Relaxed structures from a DFT study of an Al vacancy near the interface of SiO2 on the polar faces of Al0.25Ga0.75N

They can include metastable forms and reference structures, such as a clean host or a free molecule. Learned potentials proposed many of the starting structures, and made any amorphous part.

A periodic cell (Al39Ga118H12N150O146Si66, net moment 3 μB), relaxed in HSE06:
531
Lattice="11.0371 11.4701 0 -11.9201 11.4701 0 0.8757 -0.6175 24.9292" pbc="T T T"
N 2.285 8.838 0.421
N -2.984 7.178 0.493
N -9.174 8.839 0.457
N -3.415 18.64 0.475
N -6.854 11.066 0.602
N 4.634 11.087 0.557
N -2.073 4.158 0.692
N 3.294 5.724 0.716
N 0.162 6.446 0.712
N -6.056 7.933 0.7
N 5.421 7.945 0.69
N -2.515 15.626 0.695
N -5.675 16.369 0.739
N 2.856 17.186 0.728
N -0.274 17.912 0.719
N 7.789 10.338 0.829
N 5.8 16.363 0.752
N -1.101 1.136 0.936
N 1.043 3.397 0.863
N -0.727 9.562 0.851
N -3.696 10.322 0.857
N -10.032 11.886 0.88
N 1.443 11.879 0.872
N -1.548 12.603 0.941
N -4.698 13.379 0.885
N 6.787 13.378 0.873
N 0.595 14.861 0.861
N -1.161 21.033 0.855
N -7.781 14.173 0.97
N 3.694 14.169 0.955
Ga 4.083 9.317 1.126
Ga -1.184 7.71 1.237
Ga 7.218 8.513 1.241
Ga -7.383 9.303 1.226
Ga -1.622 19.179 1.237
Ga -0.319 4.698 1.345
Ga -3.447 5.408 1.253
Ga 1.927 7.028 1.268
Ga -4.258 8.512 1.313
Al -10.42 10.067 1.288
Al 1.05 10.061 1.282
Ga 6.355 11.557 1.34
Ga -8.169 12.327 1.327
Ga 3.307 12.322 1.304
Ga -0.765 16.166 1.348
Ga -3.894 16.876 1.254
Ga 1.484 18.504 1.274
Ga -2.461 2.395 1.409
Ga 2.798 3.988 1.449
Al 5.019 6.179 1.423
Al -1.994 10.855 1.442
Al 9.491 10.858 1.436
Ga -5.127 11.559 1.362
Ga -2.91 13.863 1.416
Ga 2.347 15.445 1.431
Al 4.58 17.644 1.382
Al 0.6 1.659 1.464
Al 0.152 13.121 1.463
Ga 5.469 14.643 1.504
Ga -6.008 14.659 1.522
N 3.879 9.45 3.085
N -3.443 5.449 3.244
N -1.207 7.716 3.217
N 7.455 8.559 3.158
N -7.369 9.228 3.227
N 1.081 9.986 3.204
N -3.876 16.907 3.248
N -1.617 19.183 3.219
N 0.667 21.454 3.207
N 0.629 1.643 3.327
N -0.313 4.688 3.291
N 4.974 6.066 3.25
N 1.965 7.006 3.259
N -4.317 8.481 3.261
N -2.039 10.793 3.315
N 9.459 10.805 3.313
N -5.143 11.551 3.311
N 6.337 11.566 3.299
N -8.189 12.328 3.297
N 3.282 12.345 3.284
N 0.188 13.112 3.326
N -0.746 16.157 3.294
N 4.569 17.689 3.283
N 1.542 18.485 3.261
N 2.79 3.989 3.379
N -2.94 13.868 3.359
N 8.535 13.877 3.354
N -5.994 14.658 3.431
N 5.47 14.679 3.416
N 2.367 15.474 3.365
Ga -2.087 4.212 3.926
Al 3.293 5.755 3.911
Ga 0.164 6.474 3.876
Ga -2.965 7.219 3.896
Al -6.053 7.99 3.867
Al 2.329 8.733 3.895
Ga -0.713 9.497 3.863
Ga -3.821 10.27 3.918
Ga 7.675 10.324 3.936
Ga -6.903 11.023 3.922
Ga 4.587 11.064 3.926
Ga -9.964 11.801 3.878
Ga 1.509 11.797 3.874
Ga -1.593 12.59 3.93
Ga 9.893 12.603 3.93
Ga -7.792 14.138 3.948
Ga 3.68 14.14 3.947
Ga 0.591 14.904 3.947
Ga -2.526 15.669 3.929
Al 5.882 16.45 3.922
Al -5.616 16.46 3.923
Al 2.827 17.223 3.912
Ga -0.257 17.943 3.878
Ga -3.364 18.64 3.911
Al 1.948 20.231 3.886
Ga -1.13 20.969 3.862
Ga 1.03 3.436 3.951
Ga -4.706 13.335 3.974
Ga 6.773 13.355 3.97
N 3.229 5.748 5.826
N -2.954 7.243 5.849
N -6.06 8.024 5.779
N 2.398 8.736 5.811
N -0.706 9.508 5.812
N -9.98 11.809 5.825
N 1.5 11.807 5.822
N -5.582 16.428 5.83
N 5.887 16.442 5.818
N 2.797 17.225 5.814
N 1.966 20.208 5.814
N -1.141 20.98 5.812
N 0.99 3.44 5.883
N -2.038 4.213 5.874
N 0.187 6.449 5.854
N -3.853 10.303 5.876
N 7.63 10.312 5.88
N -6.878 11.006 5.888
N 4.599 11.012 5.881
N -1.596 12.577 5.866
N 9.88 12.583 5.866
N -4.72 13.299 5.911
N 6.751 13.305 5.905
N -7.803 14.117 5.893
N 3.675 14.122 5.887
N 0.558 14.911 5.879
N -2.473 15.68 5.878
N -0.245 17.917 5.854
N -3.38 18.704 5.855
N 5.424 8.017 6.099
Al 1.931 6.972 6.428
Al -7.332 9.253 6.449
Ga -2.048 10.778 6.448
Al 1.494 18.451 6.423
Ga 0.62 1.621 6.472
Ga 2.777 3.952 6.454
Al -0.295 4.694 6.454
Ga -3.397 5.463 6.516
Ga 5.003 6.182 6.515
Ga -1.174 7.739 6.459
Ga -4.301 8.504 6.496
Ga 7.239 8.512 6.517
Al 4.098 9.29 6.471
Ga 1.046 10.034 6.454
Ga 9.445 10.784 6.451
Al -5.152 11.551 6.485
Al 6.326 11.556 6.492
Ga -8.218 12.31 6.477
Ga 3.253 12.32 6.478
Ga 0.177 13.09 6.47
Ga -2.934 13.862 6.457
Ga 8.543 13.867 6.457
Ga -6.017 14.644 6.487
Ga 5.458 14.658 6.488
Ga 2.341 15.431 6.455
Al -0.732 16.162 6.454
Ga -3.839 16.922 6.526
Ga 4.574 17.718 6.5
Ga -1.599 19.209 6.462
Ga 0.62 21.502 6.453
N -0.295 4.664 8.338
N 1.931 6.958 8.331
N -0.733 16.134 8.338
N 1.493 18.429 8.326
N 0.65 1.573 8.415
N 2.809 3.913 8.393
N -1.201 7.768 8.406
N -7.297 9.228 8.363
N 4.169 9.24 8.381
N 1.066 10.091 8.418
N -2.038 10.764 8.384
N 9.442 10.765 8.385
N -5.157 11.572 8.381
N 6.32 11.575 8.384
N -8.246 12.351 8.434
N 3.233 12.354 8.432
N 0.211 13.044 8.413
N -2.939 13.851 8.377
N 8.537 13.852 8.375
N -6.051 14.69 8.445
N 5.426 14.696 8.441
N 2.371 15.388 8.389
N -1.638 19.238 8.408
N 0.627 21.56 8.419
N -3.442 5.441 8.468
N 5.06 6.228 8.519
N -4.342 8.478 8.46
N 7.15 8.482 8.481
N -3.881 16.91 8.478
N 4.623 17.714 8.494
Ga 0.117 6.459 8.937
Ga 2.373 8.755 8.923
Al -7.801 14.143 8.938
Al 3.677 14.147 8.938
Ga -0.318 17.928 8.936
Ga 1.944 20.23 8.911
Ga 1.033 3.386 9.034
Ga -2.061 4.163 9.015
Ga 3.274 5.675 9.039
Ga -3.819 10.278 8.998
Ga 7.664 10.286 9.01
Ga -6.915 11.038 9.02
Ga 4.563 11.046 9.034
Al -9.963 11.836 9.041
Al 1.515 11.837 9.043
Ga -1.608 12.568 8.969
Ga 9.871 12.57 8.97
Ga -4.709 13.374 9.02
Ga 6.769 13.38 9.021
Ga 0.594 14.857 9.032
Ga -2.5 15.63 9.018
Ga 2.84 17.152 9.026
Ga -2.964 7.237 9.102
Al -6.053 8.005 9.147
Al 5.425 8 9.143
Ga -0.702 9.534 9.074
Al -5.596 16.411 9.145
Al 5.881 16.42 9.134
Ga -3.396 18.701 9.115
Ga -1.139 21.004 9.075
N -7.832 14.191 10.776
N 3.647 14.192 10.774
N 1.92 20.156 10.847
N -2.045 4.101 10.925
N 0.154 6.484 10.86
N 2.357 8.683 10.855
N -3.782 10.287 10.915
N 7.697 10.291 10.924
N -1.618 12.582 10.871
N 9.858 12.583 10.872
N -2.483 15.571 10.928
N -0.283 17.954 10.859
N 0.991 3.304 10.979
N 3.201 5.717 11.021
N -2.943 7.239 11.042
N -6.946 11.018 11.009
N 4.532 11.021 11.018
N -9.929 11.853 10.992
N 1.552 11.853 10.994
N -4.663 13.379 10.969
N 6.814 13.382 10.969
N 0.553 14.775 10.977
N 2.765 17.191 11.009
N -6.133 8.076 11.138
N 5.344 8.075 11.139
N -0.65 9.576 11.072
N -5.603 16.394 11.105
N 5.874 16.399 11.095
N -3.381 18.708 11.052
N -1.091 21.046 11.073
Al 1.874 6.947 11.175
Al 1.438 18.421 11.164
Al 0.548 1.535 11.549
Ga -0.281 4.668 11.518
Ga -2.045 10.829 11.535
Ga 9.437 10.829 11.541
Ga -5.125 11.578 11.513
Ga 6.354 11.582 11.521
Ga -8.12 12.462 11.481
Ga 3.359 12.467 11.491
Al 0.107 13.005 11.549
Al -2.895 13.834 11.545
Al 8.582 13.836 11.546
Ga -0.72 16.138 11.518
Ga 2.748 3.883 11.648
Ga -10.301 10.046 11.559
Ga 1.176 10.047 11.566
Ga -6.098 14.544 11.577
Ga 5.38 14.55 11.572
Ga 2.308 15.36 11.642
Ga -3.316 5.404 11.659
Ga -1.147 7.735 11.733
Ga -4.259 8.539 11.678
Ga 7.219 8.538 11.682
Al -7.534 9.331 11.651
Al 3.943 9.329 11.653
Ga -3.757 16.87 11.664
Ga -1.583 19.204 11.738
Ga 4.973 6.212 11.797
Ga 4.532 17.686 11.794
O -6.84 13.464 13.034
O 4.635 13.463 13.03
O -8.782 9.721 13.105
O 2.688 9.723 13.108
O 0.232 0.938 13.162
H 2.797 3.766 13.171
O -0.205 12.41 13.162
O -2.6 13.601 13.235
O 8.875 13.601 13.236
H 2.362 15.251 13.166
O -0.097 5.146 13.252
H -0.939 7.85 13.252
O -4.983 11.396 13.282
O 6.495 11.402 13.289
O -0.538 16.613 13.253
H -1.368 19.32 13.256
O -2.782 5.252 13.374
O -3.95 8.917 13.445
O 7.523 8.92 13.448
O -3.224 16.718 13.378
O 4.975 6.058 13.625
O 4.531 17.526 13.622
O -2.396 11.04 13.717
O 9.08 11.04 13.723
Si -1.619 12.548 13.942
Si 9.857 12.549 13.944
Si -3.979 10.409 14.029
Si 7.496 10.41 14.034
Si -1.396 5.236 14.185
Si -1.836 16.702 14.187
Si -6.712 13.744 14.643
Si 4.764 13.743 14.641
O 3.27 7.694 14.657
Si -8.47 9.276 14.687
Si 3.002 9.274 14.688
O 2.83 19.165 14.659
O -5.541 14.885 14.783
O 5.936 14.884 14.78
O -7.088 10.047 14.929
O 4.382 10.049 14.927
Si 4.138 6.354 14.968
Si 3.696 17.823 14.966
O 3.289 14.179 15.142
O -1.31 3.999 15.215
O 3.001 5.219 15.234
O -1.39 6.546 15.173
O -8.185 14.178 15.15
O -1.751 15.467 15.219
O 2.557 16.69 15.232
O -1.829 18.014 15.172
O -0.844 1.456 15.476
O -1.285 12.923 15.475
O -4.553 10.477 15.551
O 6.917 10.475 15.555
O -6.303 12.486 15.556
O 5.17 12.487 15.555
O 1.16 3.226 15.682
O 0.718 14.695 15.683
Si 2.692 3.742 15.82
O 1.87 9.547 15.811
O -9.6 9.556 15.809
Si 2.249 15.212 15.816
O -3.728 5.58 15.895
Si -6.096 10.919 15.856
Si 5.374 10.919 15.856
O -4.169 17.052 15.896
Si -0.405 2.946 16.002
Si -0.847 14.413 16.003
Si -4.797 15.539 16.074
Si 6.681 15.538 16.072
O -6.432 6.561 16.332
O 5.045 6.563 16.335
Si -2.535 6.658 16.289
Si -2.974 18.129 16.287
O -2.844 8.253 16.528
O 8.64 8.255 16.523
O -0.568 9.647 16.649
O -1.002 21.12 16.644
O -3.777 14.478 16.738
O 7.701 14.476 16.735
Si 0.959 9.389 17.159
O -5.987 15.731 17.159
O 5.492 15.729 17.158
Si 0.526 20.866 17.156
Si 9.473 9.384 17.349
O 2.972 3.789 17.388
Si -2.013 9.382 17.356
O -6.566 10.577 17.355
O 4.898 10.579 17.353
O 2.536 15.257 17.383
O -0.852 3.047 17.567
O -2.876 10.73 17.637
O 8.609 10.732 17.628
O -1.293 14.513 17.568
Si 5.588 5.756 17.669
O -2.016 6.166 17.741
Si 5.148 17.225 17.666
O -2.457 17.638 17.74
O 1.072 7.934 17.91
O 0.642 19.41 17.905
Si -2.405 2.959 18.07
Si -2.846 14.428 18.073
O -10.048 10.54 18.226
O 1.426 10.535 18.225
O -4.561 6.269 18.493
O 6.918 6.27 18.494
Si 3.127 4.606 18.749
O 4.385 5.63 18.729
Si 2.685 16.078 18.742
O 3.945 17.1 18.726
O -2.04 20.379 18.846
Si -3.051 5.768 18.922
O -1.605 8.906 18.852
Si -6.54 11.014 18.91
Si 4.936 11.012 18.908
O -3.038 13.051 18.87
O 8.44 13.051 18.865
Si -3.492 17.239 18.92
O 1.824 5.538 18.973
Si -3.446 11.503 18.966
Si 8.033 11.502 18.956
O 1.382 17.01 18.961
O -2.894 4.156 19.062
O -7.427 12.36 19.113
O 4.052 12.359 19.12
O -3.333 15.628 19.063
O -5.016 11.398 19.19
O 6.463 11.395 19.175
Si 1.378 7.062 19.271
Si 0.945 18.536 19.264
Si 1.243 11.093 19.75
O 3.388 3.425 19.806
O -7.028 9.73 19.791
O 4.453 9.725 19.788
Si -10.232 11.092 19.753
O 2.941 14.897 19.801
O 2.111 1.166 19.968
O 2.605 7.808 20.005
O 1.66 12.64 19.955
O 2.175 19.271 20.004
Si -8.33 13.319 20.077
Si 3.14 13.322 20.072
Si -1.522 9.836 20.185
Si 9.958 9.84 20.178
O -0.285 10.861 20.178
O 11.193 10.868 20.173
O -2.573 6.487 20.28
O 0.094 6.888 20.266
O -2.812 10.784 20.272
O 8.665 10.783 20.263
O -3.011 17.963 20.275
O -0.34 18.366 20.257
Si -8.208 9.097 20.712
Si 3.268 9.101 20.708
O -9.341 10.245 20.796
O 2.146 10.259 20.792
Si -1.731 18.596 21.04
Si -1.296 7.121 21.052
O -1.436 8.713 21.321
O -1.875 20.187 21.314
O -7.572 13.36 21.498
O 3.888 13.368 21.498
O -6.127 11.223 22.107
O 5.35 11.235 22.081
O -7.84 8.653 22.235
O 3.629 8.656 22.234
O -1.815 17.932 22.545
O -1.39 6.461 22.56
Si -6.667 12.64 22.602
Si 4.797 12.641 22.593
O 5.361 4.201 23.229
O 1.538 7.319 23.241
O -5.333 8.644 23.184
O 6.15 8.647 23.176
O 4.922 15.682 23.231
O 0 4.291 23.294
O 2.767 4.719 23.339
O -0.436 15.76 23.301
O 1.125 18.787 23.266
O -1.26 1.923 23.39
O -2.695 4.101 23.395
O -4.078 6.262 23.409
O 7.408 6.265 23.394
O -5.475 13.421 23.375
O -1.709 13.397 23.39
O 5.987 13.421 23.374
O -3.129 15.586 23.39
O 2.326 16.178 23.353
O 1.563 0.878 23.521
O 4.692 6.616 23.544
Si 2.681 8.385 23.541
Ga -5.454 10.383 23.542
Ga 6.045 10.394 23.504
O 7.791 10.91 23.544
O 1.106 12.356 23.526
O -2.744 8.334 23.58
O 8.747 8.328 23.578
O 10.361 10.35 23.628
O -1.139 10.351 23.644
O -3.71 10.91 23.591
O 4.239 18.091 23.56
Si 2.272 19.851 23.559
Ga 1.203 5.575 23.685
Si -2.522 6.749 23.683
O -9.444 9.869 23.687
O 2.002 9.873 23.665
O -7.782 12.14 23.747
O 3.685 12.128 23.733
Ga -4.896 15.197 23.735
Ga 6.58 15.194 23.729
Ga 0.764 17.044 23.693
Si -2.951 18.207 23.667
Si -1.263 3.467 23.804
Si 6.159 7.238 23.837
Si -1.705 14.94 23.807
Ga -0.183 0.596 23.885
Si 4.216 5.083 23.852
Si -5.325 7.242 23.854
Ga -0.641 12.066 23.89
Si 3.773 16.555 23.856
Si -2.611 9.857 24.019
Si 8.886 9.86 23.992
Si 2.277 11.418 24.042
Si -9.185 11.42 24.052
H 1.951 2.762 24.769
H 0.09 9.044 24.762
H -3.862 12.734 24.792
H 7.628 12.736 24.778
H 1.496 14.224 24.767
H -0.337 20.513 24.765
H -6.812 13.595 24.887
H 4.668 13.591 24.872
